First-principles data

r2SCAN+U gives NaCrAs2O7 (space group C2) a magnetic moment of 0.00 μB per atom.